DFT results

amorphous oxide with a metal composition of In:Ga:Zn = 10:1:1, In atom (neighbours O at 2.03, 2.10, 2.19 and 2.31 Å; H at 1.85 Å; nearest metal Ga at 3.16 Å; 1.85 Å from the defect) at an O vacancy holding one H (charge +1; as H on metal; the missing O was bonded to 4 In; nearest metals In at 2.0 Å, In at 2.3 Å, In at 2.6 Å, In at 2.7 Å and Ga at 3.4 Å)
functional: r2SCAN
remark: not checked against measurements; a learned potential made the glass; without the cell's charged background, about 0.2 eV higher per unit of positive charge; with the core hole its sign may differ
In 1s XPS binding energy shift (initial-state approximation) referenced to the mean of all In sites in the defect-free film: 0.38 eV
initial-state In 1s core-level shift (CLS) from the same atom's binding energy in the pristine structure: 0.32 eV